Calculated properties

amorphous oxide of Ga and Zn in the atomic ratio 1:2, Zn atom (bonded to 4 O; 3.70 Å from the defect) at an O vacancy with one H 2.1 Å away (charge +1; as H on metal; the missing O was bonded to 3 Ga; the metals nearest to the vacant site are Ga at 1.9 Å, Ga at 2.2 Å, Ga at 2.4 Å, Zn at 2.6 Å and Zn at 2.7 Å) | LAK on r2SCAN geometries (remark: such values missed their lab check; a learned potential made the glass) | C_Q(⁶⁷Zn): 18.8 MHz
amorphous Ga-Zn oxide (Ga:Zn = 1:5), Zn atom (bonded to 4 O; 3.38 Å from the defect) at interstitial H (charge +1; as a hydroxyl; nearest metals Zn at 2.4 Å, Zn at 2.5 Å, Zn at 2.6 Å, Zn at 2.8 Å and Zn at 2.8 Å) | LAK on r2SCAN geometries (remark: such values missed their lab check; a learned potential made the glass) | C_Q(⁶⁷Zn): 30.9 MHz